- ordered Cd<sub>0.25</sub>Zn<sub>0.75</sub>O (P3m1, no. 156), neutral Zn on the Cd site (site 2 of 2), 48-atom supercell, elemental reference states: PBE ΔE<sub>f</sub> -1.10 eV